Computed values

compound, space group, system, method, remark, result, experiment
ZnPtF6, R-3, indium replacing zinc, DD-RSH-CAM, further charges may be stable, transition level ε(+/0) measured from the VBM 5.12 eV; donor ionization energy (+/0) 2.37 eV, -
4H-Ge, P6_3/mmc, "phosphorus on a lattice site, 4f site at (1/3, 2/3, 0.16)", r2SCAN with HSE06 band edges, -, transition level ε(+/0) measured from the VBM 0.56 eV; donor ionization energy (+/0) 0.01 eV, "Ge (Fd-3m): defect level below the conduction band = 12 meV (for P, donor ground state); Ge (diamond, Fd-3m): defect level below the conduction band = 0.012 eV (for P, donor)"
monoclinic HfO2, P21/c, Si on Hf's site next to Ti on Hf's site, DFT-HSE06, the host may rearrange around Si_Hf–Ti_Hf(+2), transition level ε(2+/+) measured from the VBM 0.31 eV; transition level ε(2+/+) measured down from the CBM 5.38 eV, -
bixbyite In2O3, Ia-3, fluorine in an interstitial position paired with fluorine in an interstitial position, DFT-HSE06, F_i–F_i can rearrange into a lower defect, transition level ε(−/2−) measured from the VBM 1.39 eV; transition level ε(−/2−) measured down from the CBM 1.21 eV, -
YWN3, P2_1/m, hydrogen in an interstitial position, DFT-HSE06, -, transition level ε(+/0) measured from the VBM 2.36 eV; donor ionization energy (+/0) 0.03 eV, -
zircon-type ZrSiO4, -, fluorine replacing oxygen paired with lanthanum replacing zirconium, PBE0, F_O–La_Zr(-2) has rearranged away from the named sites; the host may rearrange around F_O–La_Zr(-2), transition level ε(0/2−) measured from the VBM 6.10 eV, -
M-LiTa3O8, -, "nitrogen replacing oxygen, site (0.12, 0.32, 0.08), multiplicity 8, Wyckoff letter f", DFT-HSE06, -, transition level ε(3+/2+) measured from the VBM 1.47 eV; transition level ε(3+/2+) measured down from the CBM 3.51 eV, -
wurtzite AlN, -, calcium replacing aluminum paired with an aluminum vacancy, DFT-HSE06, Ca_Al–v_Al(-4) may not be converged; Ca_Al–v_Al can rearrange into a lower defect, transition level ε(3−/4−) measured from the VBM 3.19 eV; transition level ε(3−/4−) measured down from the CBM 2.40 eV, -
B1 MgO, -, fluorine replacing oxygen paired with gallium replacing magnesium, DFT-r2SCAN, -, transition level ε(2+/0) measured from the VBM 3.89 eV, -
Ca2GeSiN4, I-4, germanium vacancy, DFT-HSE06, further charges may be stable, transition level ε(4+/2+) measured from the VBM 0.96 eV; transition level ε(4+/2+) measured down from the CBM 4.05 eV; transition level ε(2+/3−) measured from the VBM 2.08 eV; transition level ε(2+/3−) measured down from the CBM 2.93 eV; transition level ε(3−/4−) measured from the VBM 2.57 eV; transition level ε(3−/4−) measured down from the CBM 2.44 eV, -
ZnAl2O4 spinel, Fd-3m, interstitial O, DFT-HSE06, further charges may be stable, transition level ε(+/0) measured from the VBM 0.86 eV; donor ionization energy (+/0) 5.12 eV; transition level ε(0/2−) measured from the VBM 4.20 eV; transition level ε(0/2−) measured down from the CBM 1.78 eV, -
hexagonal La2O3, P-3m1, aluminum replacing lanthanum paired with strontium replacing lanthanum, DFT-HSE06, the host may rearrange around Al_La–Sr_La(+1), transition level ε(+/0) measured from the VBM 0.70 eV; donor ionization energy (+/0) 4.61 eV, -